First-principles data

## Au3Pd, (111)-cut slab, approximately 9 Å thick, with Fe on the outermost Au sites
GGA-PBEsol results
work function: 4.71 eV